{"compound": "Hg2ZnSeTe2", "space_group": "Imm2", "method": "PET-MAD-S 1.6 (machine-learned potential)", "bulk elastic modulus [GPa]": 45}
{"compound": "AlNi (11-20)", "space_group": "R-3m, rhombohedral", "system": "slab thickness = 4.1 Å", "method": "PBE", "mean nearest-neighbour distance [Å]": 2.472, "z_max − z_min of the slab's atomic positions [Å]": 2.837, "shortest interatomic distance [Å]": 2.429}
{"compound": "Pb3Ba", "space_group": "Pm-3m, cubic", "method": "PBE", "D(E) averaged from about 0.4 eV below to about 0.4 eV above EF [states/eV per atom]": 0.469}
{"compound": "CaF2-type CoSi2 (111)", "system": "slab thickness = 15.5 Å", "method": "SevenNet-l3i5 (machine-learned potential)", "specific surface energy [J m-2]": 1.34}
{"compound": "PdPtGeSi", "space_group": "Pm", "method": "PET-MAD-S 1.6 (machine-learned potential)", "formation energy per atom [eV/atom]": -0.53}
{"compound": "TiHfSi4", "space_group": "P2/c, monoclinic", "system": "Ta_Ti, 1 in every 4 substituted", "method": "PET-MAD-S 1.6 (machine-learned potential)", "substitutional energy [eV]": -0.01}
{"compound": "GeSi5", "space_group": "Imm2", "system": "(100) surface, 3.9 Å film, hydrogen-capped", "method": "PBE", "CBM depth below vacuum [eV]": 3.01}
{"compound": "NbMo3S8", "space_group": "P-6m2, hexagonal", "system": "P_S (site 4 of 4), 12.5% P-doped", "method": "r2SCAN+D3(BJ)", "lattice parameter a [Å]": 3.224, "lattice parameter c [Å]": 24.25, "average bond length at the dopant site (3 nearest neighbors) [Å]": 2.400, "per-atom volume change ΔV/V0 [%]": -0.322}